## In$_{5}$AlP$_{5}$As (P3m1), with the lattice vectors of In$_{5}$AlP$_{5}$Sb
TM results
theoretical electronic band gap: 0.5 eV

## ordered Cd$_{0.5}$Zn$_{0.5}$S (P$\bar{4}$m2), (110)-plane biaxial strain: +1.6%
DFT-PBEsol results
theoretical electronic band gap: 1.3 eV